Compound & Space group & Case & Theory & Remark & Result \\
\hline
Re2 Se1 Ta2 Te7 & P3m1, trigonal & at 1.5 GPa & optB88-vdW & - & density of states within about 0.4 eV of the Fermi level 0.695 states/eV per atom \\
As2 Cd1 Fe1 Na2 & P-4m2, tetragonal & no spin & PBEsol & - & density of states within about 0.4 eV of the Fermi level 1.052 states/eV per atom; energy relative to the ferromagnetic start 690.3 meV per Fe atom \\
Mo3 Pt1 Te8 & Pmm2, orthorhombic & +0.75% biaxial strain in the (010) plane & LDA & - & density of states within about 0.4 eV of the Fermi level 0.408 states/eV per atom \\
Be12 Co1 & I4/mmm, tetragonal & - & PBE & - & density of states within about 0.4 eV of the Fermi level 0.164 states/eV per atom \\
Te1 Tl1 & I4/mcm, tetragonal & - & PW91 & doubtful & density of states within about 0.4 eV of the Fermi level 0.252 states/eV per atom \\
Mg1 Mn4 S6 & R-3, rhombohedral & -1.2% biaxial strain in the (0001) plane & WC & - & density of states within about 0.4 eV of the Fermi level 0.583 states/eV per atom; spin polarisation near the Fermi level -0.85 %; largest spin moment on one atom 3.015 μB \\
Co1 Ni3 Si4 & Pmc21, orthorhombic & +1.6% biaxial strain in the (001) plane & PBEsol & - & density of states within about 0.4 eV of the Fermi level 0.304 states/eV per atom; energy relative to the unstrained cell 4.591 meV/atom; mean in-plane stress, positive in tension 3.685 GPa \\
Ir1 O4 Ru1 & P-421m, tetragonal & +1.5% biaxial strain in the (110) plane & r²SCAN+rVV10 & - & density of states within about 0.4 eV of the Fermi level 0.471 states/eV per atom \\